{"compound": "Ca4Sr8Ba", "space_group": "I4/m, tetragonal", "method": "r2SCAN meta-GGA", "imaginary part of the interband dielectric function averaged over 800–2500 nm": 25.5, "volume-normalized absorption cross-section of a small spherical particle in water, averaged over λ = 700–1350 nm [μm² per μm³]": 6.6, "volume-normalized absorption cross-section of a small spherical particle in water, averaged over λ = 400–700 nm [μm² per μm³]": 78.4}